Simulation summary

| formula | space group | system | method | remark | result |
|---|---|---|---|---|---|
| gallium aluminum antimonide Ga5Al2Sb7 | No. 8 | Sn atom occupying a Ga lattice site (site 5 of 5), substituted fraction x = 1/15 | HSE06 hybrid DFT | doubtful | substitution energy E_sub 1.40 eV |
| strontium magnesium hydride SrMg2H6 | No. 123 | Au atom occupying a Mg lattice site, substituted fraction x = 1/8 | PBEsol+D3 | doubtful: it includes the strain energy of another functional's geometry | substitution energy E_sub 2.55 eV |
| Mn2VPO7 | No. 8 | Fe atom occupying a Mn lattice site, substituted fraction x = 1/8 | r2SCAN meta-GGA | - | calculated largest gap near EF 0.767 eV; calculated electronic gap between occupied and empty levels 0.067 eV |
| intermetallic YbPdPb | No. 189 | (10-10)-oriented surface, 13.5 Å slab | r2SCAN meta-GGA | - | specific surface energy 0.99 J m-2 |
| scandium tantalum niobium carbide Sc3Ta2NbC6 | No. 12 | (010)-oriented surface, 9.5 Å slab | HSEsol+SOC | - | calculated band gap 0.00 eV |
| CoSb2F12 | No. 2 | 2D sheet, 2 layers thick | HSE06 hybrid DFT | - | magnetization M 0.20 μB/atom |
| intermetallic V5Mo | No. 12 | - | r²SCAN+rVV10 | - | mean atomic volume 13.5 Å^3/atom |
| FrGaSSe | P-1 | (100) surface, 11.1 Å film | r2SCAN meta-GGA | - | ionization potential 5.38 eV |
| YRu2GeP | I4mm | neutral Y vacancy, 25-atom cell | MGGAC | - | D(E) averaged from about 0.4 eV below to about 0.4 eV above EF 0.412 states/eV per atom |
| magnesium palladium aluminum germanide Mg3PdAl3Ge2 | No. 189 | - | GGA-PBEsol | - | mean atomic volume 17.5 Å^3/atom |
| intermetallic Sc3Cu2Ga3 | No. 63 | Ge atom occupying a Ga lattice site (10-fold site), substituted fraction x = 1/18 | GGA-PBEsol | - | D(E) averaged from about 0.4 eV below to about 0.4 eV above EF 0.657 states/eV per atom |
| intermetallic FeAl | No. 221 | Mo atom occupying a Fe lattice site, substituted fraction x = 1/16 | GGA-PBEsol | - | substitution energy E_sub 1.45 eV |